DFT results

Task: estimate the r²SCAN result for rhombohedral BaCeO$_{3}$.
Answer: ρ$_{calc}$ 6.30 g/cc, ΔE vs. competing phases -36 meV per atom and cohesive energy of the solid 6.33 eV per atom
Experiment gives BaCeO3 (tetragonal perovskite) a density of 6.363 g/cm³ (theoretical density).

Task: estimate the r²SCAN+rVV10 result for Sb$_{2}$TeI (R$\bar{3}$m, #166).
Answer: ρ$_{calc}$ 5.88 g/cc, ΔE vs. competing phases 17 meV per atom, cohesive energy of the solid 2.57 eV per atom and density of states at the Fermi level 0.01 per eV per atom

Task: estimate the r²SCAN result for the Ba-Pd-In compound BaPd$_{2}$In (Pmmn, #59).
Answer: ρ$_{calc}$ 7.45 g/cc, ΔE vs. competing phases -15 meV per atom, cohesive energy of the solid 3.86 eV per atom and density of states at the Fermi level 0.34 per eV per atom

Q: What does r²SCAN give for CaFe$_{4}$B$_{4}$ (calcium iron boride) (P4$_{2}$/n, #86)?
A: The ρ$_{calc}$ is 5.35 g/cc, the ΔE vs. competing phases is 37 meV per atom, the cohesive energy of the solid is 5.31 eV per atom and the density of states at the Fermi level is 0.15 per eV per atom.

Task: estimate the r²SCAN result for LaNiSi (I41md).
Answer: ρ$_{calc}$ 6.11 g/cc, ΔE vs. competing phases 26 meV per atom, cohesive energy of the solid 5.15 eV per atom and density of states at the Fermi level 0.81 per eV per atom

Task: estimate the r²SCAN+rVV10 result for LaBiOS2 (P21/m).
Answer: ρ$_{calc}$ 6.22 g/cc, ΔE vs. competing phases -6 meV per atom and cohesive energy of the solid 5.14 eV per atom

Task: estimate the r²SCAN result for Zr$_{2}$VN$_{3}$ (zirconium vanadium nitride) (Immm, #71).
Answer: ρ$_{calc}$ 6.73 g/cc, ΔE vs. competing phases 59 meV per atom, cohesive energy of the solid 6.76 eV per atom and density of states at the Fermi level 0.19 per eV per atom

Task: estimate the r²SCAN result for Ni5CoS8 (R-3m).
Answer: ρ$_{calc}$ 4.93 g/cc, ΔE vs. competing phases -4 meV per atom, cohesive energy of the solid 4.20 eV per atom and density of states at the Fermi level 0.32 per eV per atom

Q: What does r²SCAN give for wurtzite AlN (P6$_{3}$mc, #186)?
A: The ρ$_{calc}$ is 3.28 g/cc, the ΔE vs. competing phases is -1634 meV per atom and the cohesive energy of the solid is 5.83 eV per atom.
In experiments on it, the density is 3.26 g/cm³ (2H) and the cohesive energy is 5.76 eV per atom (heats of formation).

Q: What does r²SCAN give for Ho$_{4}$AsS$_{3}$ (Pm$\bar{3}$m, #221)?
A: The ρ$_{calc}$ is 8.06 g/cc, the ΔE vs. competing phases is -2 meV per atom and the density of states at the Fermi level is 0.37 per eV per atom.

Q: What does r²SCAN give for the Mo-Zn compound MoZn$_{7}$ (Fm$\bar{3}$m, #225)?
A: The ρ$_{calc}$ is 8.04 g/cc, the ΔE vs. competing phases is 23 meV per atom, the cohesive energy of the solid is 2.01 eV per atom and the density of states at the Fermi level is 0.27 per eV per atom.

Q: What does r²SCAN give for LiCaN (lithium calcium nitride) (Pnma, #62)?
A: The ρ$_{calc}$ is 2.39 g/cc, the ΔE vs. competing phases is -37 meV per atom and the cohesive energy of the solid is 3.59 eV per atom.

Task: estimate the r²SCAN result for antifluorite Mg2Sn (Fm-3m).
Answer: ρ$_{calc}$ 3.60 g/cc and cohesive energy of the solid 2.49 eV per atom
In experiments on it, the density is 3.6 g/cm³ (300 K).

Q: What does r²SCAN give for A15 Nb$_{3}$Sn?
A: The ρ$_{calc}$ is 8.84 g/cc, the ΔE vs. competing phases is -69 meV per atom, the cohesive energy of the solid is 5.87 eV per atom and the density of states at the Fermi level is 1.38 per eV per atom.
As measured, it has a density of 8.92 g/cm³.

Task: estimate the r²SCAN+rVV10 result for Sb$_{2}$Te$_{2}$S (R$\bar{3}$m, #166).
Answer: ρ$_{calc}$ 5.88 g/cc, ΔE vs. competing phases 2 meV per atom and cohesive energy of the solid 2.92 eV per atom

Task: estimate the r²SCAN result for TiAl3-type TaGa$_{3}$.
Answer: ρ$_{calc}$ 10.41 g/cc, ΔE vs. competing phases 6 meV per atom, cohesive energy of the solid 4.30 eV per atom and density of states at the Fermi level 0.16 per eV per atom

Q: What does r²SCAN+rVV10 give for BiO2 (C2/c)?
A: The ρ$_{calc}$ is 9.54 g/cc, the ΔE vs. competing phases is -13 meV per atom and the cohesive energy of the solid is 3.92 eV per atom.

Q: What does r²SCAN give for palladosilicide (Pd$_{2}$Si)?
A: The ρ$_{calc}$ is 9.45 g/cc, the ΔE vs. competing phases is -102 meV per atom, the cohesive energy of the solid is 4.97 eV per atom and the density of states at the Fermi level is 0.19 per eV per atom.
Experiment gives it a density of 9.59 g/cm³.

Task: estimate the r²SCAN result for the Co-Ir compound CoIr (P$\bar{6}$m2, #187).
Answer: ρ$_{calc}$ 16.17 g/cc, ΔE vs. competing phases 11 meV per atom, cohesive energy of the solid 5.91 eV per atom and density of states at the Fermi level 0.72 per eV per atom

Q: What does r²SCAN+U give for ZnFeSi$_{2}$O$_{6}$ (C2/c, #15)?
A: The ρ$_{calc}$ is 4.01 g/cc and the ΔE vs. competing phases is 13 meV per atom.

Q: What does r²SCAN give for Cr$_{3}$Se$_{8}$ (chromium selenide) (R$\bar{3}$, #148)?
A: The ρ$_{calc}$ is 5.69 g/cc, the ΔE vs. competing phases is 31 meV per atom, the cohesive energy of the solid is 3.33 eV per atom and the density of states at the Fermi level is 0.02 per eV per atom.

Task: estimate the r²SCAN result for the Ce-Y-Rh compound CeYRh$_{4}$ (F$\bar{4}$3m, #216).
Answer: ρ$_{calc}$ 10.03 g/cc, ΔE vs. competing phases 37 meV per atom, cohesive energy of the solid 5.71 eV per atom and density of states at the Fermi level 1.04 per eV per atom

Task: estimate the OFR2 result for Fe11Si5 (Pm-3m).
Answer: ρ$_{calc}$ 7.50 g/cc and density of states at the Fermi level 0.87 per eV per atom

Q: What does r²SCAN give for antiperovskite Sc$_{3}$AlC?
A: The ρ$_{calc}$ is 3.16 g/cc, the ΔE vs. competing phases is -145 meV per atom, the cohesive energy of the solid is 5.35 eV per atom and the density of states at the Fermi level is 0.09 per eV per atom.